gas-phase ligand exchange PtH(CH3)2Cp + BH3 → PtH2(CH3)Cp + BH2CH3 by ωB97M-V//ωB97X-D3(BJ) (remark: not checked against measurements; a lower saddle may exist) => activation enthalpy at 298 K relative to the separated reactants on the singlet surface 65.2 kJ mol⁻¹
reaction Mo(CH3NCH2)(N(CH3)2)* → Mo(N(CH3)2)* + CH3NCH2* on Mo/Si-terminated tetragonal MoSi2(110) by RPBE//rev-vdW-DF2 (remark: the saddle has no imaginary mode on a rigid slab; a much lower path may exist) => forward activation barrier from the adsorbed reactant 1.29 eV
OsSi (space group Pm-3m), free-standing 0.94 nm diameter [100] nanowire, 16-atom Os8Si8 repeat unit, axial transport at 300 K, atomic-sphere projection by r²SCAN (remark: magnetic here, unlike the bulk, perhaps spuriously; functionals differ widely on its moments; its moments gain little, and may vanish with more k-points) => fraction of the ballistic conductance carried by undercoordinated atoms 80.0 %
AlAs, Te_As–H_i pair, charge 0, C3v symmetry, local vibrational mode: the highest of 2, mainly a stretch of Al-H by r²SCAN => fractional contribution of the defect's hydrogen atom to the kinetic energy of the mode 0.98, fraction of the mode's kinetic energy on one Al atom 1.67 Å from the defect H atom 0.02, tilt of the defect H atom's oscillation direction away from ⟨111⟩ 0 °
ZrO2 + 6.25 at.% Sn (cation basis), orthorhombic Pbca, antipolar, coherent with the (001) plane of the polar phase at +2% biaxial strain, in its own most stable orientation, one SQS supercell (Zr30Sn2O64) by r²SCAN (remark: not checked against measurements) => energy relative to the polar o-phase (Pca2_1) film -0.4 meV per formula unit
Mo((CH3)3CN)2Cl2 adsorbed on Mo(110) precovered with 11.4 H per nm², 1.75 nm² cell by RPBE//rev-vdW-DF2 (remark: the same calculation in rev-vdW-DF2 missed its lab check on clean surfaces; an adsorbed state may be short-lived; it may split as it lands) => weakening of adsorption relative to the clean surface (positive if weaker) 1.44 eV
rutile GeO2 (space group P42/mnm), Si_Ge–Vac_Ge pair, charge -2, spin 1, about C1 symmetry, nucleus: O with 1 Si at 1.80 Å and 1 Ge at 1.93 Å, 4.16 Å from the atom with the most spin by HSE (remark: the sign means little, as η is near 1) => ¹⁷O NQCC -13.1 MHz, quadrupole asymmetry parameter 0.96
GaN, Cd_Ga–F_i pair, charge -1, spin 1/2, about C1 symmetry, nucleus: N with 4 Ga at 1.94 to 1.96 Å, 2.78 Å from the atom with the most spin by HSE => ¹⁴N Fermi contact hyperfine constant 11.3 MHz, ¹⁴N dipolar HFCC A_dip (A∥ = A_iso + 2A_dip) 4.58 MHz, ¹⁴N nuclear quadrupole coupling constant 0.20 MHz, quadrupole asymmetry parameter 0.68, N↑ − N↓ in the atom's Voronoi cell 0.084 electrons, site-projected net spin of s character (PAW sphere) 0.005 electrons